DFT results

According to r2SCAN, CrB-type strontium monosilicide has a mean density of states in a window of roughly ±0.2 eV centred on E_F of 0.298 states/eV per atom.

At the PBE level, TaB [Fm-3m] shows a mean density of states in a window of roughly ±0.2 eV centred on E_F of 0.190 states/eV per atom and an average Fermi velocity of 6.175 10⁵ m/s.

According to LDA, MoPtSe4 [No. 10] has a mean density of states in a window of roughly ±0.2 eV centred on E_F of 0.619 states/eV per atom.

At the PBEsol level, Re7Ta3 [No. 156] (P = 4 GPa) shows a mean density of states in a window of roughly ±0.2 eV centred on E_F of 0.914 states/eV per atom.

According to PBEsol, HfN2W [No. 187] ((0001) biaxial strain, ε = +1.5%) has a mean density of states in a window of roughly ±0.2 eV centred on E_F of 0.395 states/eV per atom, an average Fermi velocity of 3.070 10⁵ m/s, an energy relative to the unstrained structure of 7.888 meV/atom and an avg. in-plane stress (+ = tension) of 7.483 GPa.

According to PBE, NiSb2Tl [No. 115] has a mean density of states in a window of roughly ±0.2 eV centred on E_F of 0.416 states/eV per atom and an average Fermi velocity of 4.603 10⁵ m/s.

At the revPBE level, Co3Ni3Pt2 [No. 6] (ε_[010] = +3%, uniaxial) shows a mean density of states in a window of roughly ±0.2 eV centred on E_F of 1.181 states/eV per atom, a spin polarization P close to the Fermi level of -71.89 % and a maximum local spin moment of 1.837 Bohr magnetons.

At the PW91 level, PbCuS2 [P4/mmm] shows a mean density of states in a window of roughly ±0.2 eV centred on E_F of 0.573 states/eV per atom and an average Fermi velocity of 4.960 10⁵ m/s.

At the vdW-DF-C09 level, FNbP [No. 187] shows a mean density of states in a window of roughly ±0.2 eV centred on E_F of 0.422 states/eV per atom.

At the PBEsol level, CoMn [No. 221] shows a mean density of states in a window of roughly ±0.2 eV centred on E_F of 0.903 states/eV per atom, an average Fermi velocity of 3.100 10⁵ m/s, a spin polarization P close to the Fermi level of 81.67 %, a Hill shear modulus of 115.4 GPa, an aggregate Young's modulus Y (VRH) of 295.8 GPa and a c11 of 332.1 GPa.

According to rev-vdW-DF2, Cu3GeO4 [Cm] (at 6 GPa) has a mean density of states in a window of roughly ±0.2 eV centred on E_F of 0.730 states/eV per atom.

According to RPBE, Cl6CrMnTl2 [No. 123] (ε_[100] = -3%, uniaxial) has a mean density of states in a window of roughly ±0.2 eV centred on E_F of 0.097 states/eV per atom, a spin polarization P close to the Fermi level of 97.51 % and a maximum local spin moment of 4.439 Bohr magnetons.